Ba$_{2}$CaSb$_{2}$ (space group #14) by r2SCAN+rVV10 => energy above the convex hull 14 meV atom⁻¹, cohesion energy 3.73 eV per atom, volumetric mass density 4.49 g/cm3, E$_{form}$ (SOC) -1.278 eV per atom
KMnAmWO$_{6}$ (space group #4) by r2SCAN+U => energy above the convex hull 1 meV atom⁻¹, volumetric mass density 7.97 g/cm3